First-principles data

Crystal & Space group & Case & Theory & Remark & Stored defect energy after relaxation [eV] \\
\hline
boron nitride & F-43m & B primary knock-on atom (PKA), E_PKA = 35.7 eV, one run, T = 0 K, 184 atoms, CN = 4 (N), initial velocity along [-1 -0.72 0.65], 11° off the PKA→bonded neighbor vector, impact parameter b = 0.3 Å to N 1.5 Å ahead & r2SCAN & not checked against measurements & 14.59 \\